Computed values

## trigonal ordered WS₀.₅Se₁.₅ in P3m1, no. 156, neutral W-site vacancy (V_{W}) (next to 3 S and 3 Se), supercell of 24 atoms
PBE+D3(BJ) results
remark: doubtful
total spin magnetic moment of the cell: 0.376 Bohr magnetons
max. atomic spin moment ms: 0.060 Bohr magnetons

## beta-GaSe, neutral Ga on the Se site (Ga_{Se}), supercell of 32 atoms
DFT (LDA) results
remark: doubtful: the moment doesn't fit the electron count, so bands are partly filled on this k-mesh
total spin magnetic moment of the cell: 0.762 Bohr magnetons
max. atomic spin moment ms: 0.230 Bohr magnetons

## trigonal In4 S1 Se2 Te1 in P3m1, no. 156, As on the Se site (As_{Se}) (site 2 of 2), 12.5% As doping
PBE+D3(BJ) results
remark: doubtful: the moment doesn't fit the electron count, so bands are partly filled on this k-mesh
total spin magnetic moment of the cell: 0.677 Bohr magnetons
max. atomic spin moment ms: 0.052 Bohr magnetons

## hexagonal Bi1 Hg2 K2 Sb1 in P6̄m2, no. 187, Ag on the Hg site (Ag_{Hg}) (next to 3 Sb), sublattice concentration 1/8
DFT-PBEsol results
remark: doubtful: the moment doesn't fit the electron count, so bands are partly filled on this k-mesh
total spin magnetic moment of the cell: 0.508 Bohr magnetons
max. atomic spin moment ms: 0.040 Bohr magnetons

## rhombohedral Al7 As5 P2 in R3m, no. 160, Ge on the Al site (Ge_{Al}) (site 5 of 7), 14.3% Ge doping
revTPSS results
remark: doubtful
total spin magnetic moment of the cell: 0.109 Bohr magnetons
max. atomic spin moment ms: 0.033 Bohr magnetons

## LaYAl2O6 in R32, Cd substituting for Al, 1 in 8
DFT-PBE results
total spin magnetic moment of the cell: 1 Bohr magnetons
max. atomic spin moment ms: 0.107 Bohr magnetons

## cubic Cs2 Cu1 F6 in Fm3̄m, no. 225, Rb on the Cs site (Rb_{Cs}), 25% Rb doping
DFT (LDA) results
total spin magnetic moment of the cell: 2 Bohr magnetons
max. atomic spin moment ms: 0.491 Bohr magnetons

## trigonal Al2 Ga1 N3 in P3m1, no. 156, neutral Al-site vacancy (V_{Al}) (site 2 of 2), supercell of 24 atoms
DFT-PBEsol results
remark: doubtful: the moment doesn't fit the electron count, so bands are partly filled on this k-mesh
total spin magnetic moment of the cell: 1.292 Bohr magnetons
max. atomic spin moment ms: 0.304 Bohr magnetons